DFT results

We ran HSE06 hybrid DFT on triclinic C12H14ClN5O2S (P-1, triclinic) and found that its computed least direct gap is 4.48 eV and its computed band gap with spin-orbit coupling is 4.47 eV.
We ran r2SCAN+U on tetragonal Cs2CoNpO6 (I4/mmm, tetragonal) and found that its computed least direct gap is 0.62 eV and its computed band gap with spin-orbit coupling is 0.52 eV.
When HgH4TeO6 (Pna21) is calculated with HSE06 hybrid DFT, the computed least direct gap is 4.03 eV, the computed band gap with spin-orbit coupling is 3.99 eV and the computed least direct gap with spin-orbit coupling is 4.00 eV.
We ran HSE06 hybrid DFT on monoclinic ZnNiGe2O6 (C2/c, monoclinic) and found that its computed least direct gap is 3.71 eV.
When tetragonal Tl2AgCu2F7 (I4/mmm, tetragonal) is calculated with HSE06 hybrid DFT, the computed least direct gap is 3.79 eV.
When Na3LuCl6 (R-3) is calculated with HSE06 hybrid DFT, the computed least direct gap is 6.94 eV and the computed band gap with spin-orbit coupling is 6.88 eV.
We ran r2SCAN+rVV10 on orthorhombic C4H12Cl4FeN (Pma2, orthorhombic) and found that its computed least direct gap is 2.35 eV.
When CaHf(SO4)3 (R3c) is calculated with HSE06 hybrid DFT, the computed least direct gap is 6.72 eV, the computed band gap with spin-orbit coupling is 6.63 eV and the computed least direct gap with spin-orbit coupling is 6.63 eV.